Computed values

## 1T-phase tungsten diselenide
rVV10 results
calculated bandgap energy: 0.00 eV
experiment: WSe2 (phase not stated): band gap 1.2 eV (multilayer, approximate)

## hexagonal Ga3Pd2RhY3 (#189)
optPBE-vdW results
calculated bandgap energy: 0.00 eV

## (001)-oriented monoclinic AlAg3 surface (#15), 4.7 Å thin film
HSEsol results
calculated bandgap energy: 0.00 eV

## (001)-oriented tetragonal NbScGe surface (#139), 14.8 Å thin film
PBEsol+DMFT results
calculated bandgap energy: 0.00 eV

## TaNb3Se8 (Imm2)
rev-vdW-DF2 results
calculated bandgap energy: 0.00 eV

## monoclinic Zn2CdMgSe4 (#8)
GW (G0W0@r²SCAN) results
calculated bandgap energy: 2.14 eV

## cubic barium titanate
HISS results
calculated bandgap energy: 3.99 eV
experiment: band gap 3.41 eV (thermal gap from high-temperature equilibrium conductivity (above 600 C), conductivity minimum vs PO2)

## monoclinic Ir2P3N (#4)
DFT-r2SCAN results
calculated bandgap energy: 0.49 eV

## PbBa4At4, (001)-oriented film, ~11 Å thick, indexed on the ordered crystal's axes, outermost At replaced by I
HSE12 results
calculated bandgap energy: 0.95 eV

## monoclinic Sn2Ga2Co3 (#12)
PBEsol+DMFT results
calculated bandgap energy: 0.00 eV

## (010)-oriented monoclinic FrSeO2F surface (#11), 13.2 Å thin film
sX-LDA results
calculated bandgap energy: 4.85 eV

## (110)-oriented tetragonal Pt3Ru surface (#123), 3.9 Å thin film
DFT-HSE06 results
calculated bandgap energy: 0.00 eV